Q: What does r2SCAN+rVV10 give for CaLaAsTe (P4/mmm)?
A: The compression modulus is 56 GPa.

Task: estimate the r2SCANh result for Ta2MnCu3K6Se4S8 (Fddd).
Answer: enthalpy of formation -1.13 eV/atom

Q: What does r2SCAN give for HfMo (Fd-3m)?
A: The enthalpy of formation is 0.11 eV/atom.

Task: estimate the r2SCAN+rVV10 result for the (010) surface of Pb2InTe2Br (Cmcm).
Answer: ionization energy 3.84 eV

Q: What does r2SCAN give for Sr3Ca4Zn8OsC16O48 (R-3)?
A: The atomic volume is 10.8 A^3/atom.

Q: What does HSE06 give for SbAs2I9 (P3)?
A: The calculated bandgap is 2.47 eV.

Task: estimate the r2SCAN (on a learned potential's structures, which DFT didn't relax again where its forces were small, with any size correction from that potential's own relaxations) result for Zr2MgO5 (Cmcm).
Answer: E_m (Cu_i, lowest-barrier path) 1.34 eV

Q: What does r2SCAN give for MoW3 (Cmcm)?
A: The magnetic moment is 0.00 μB/atom.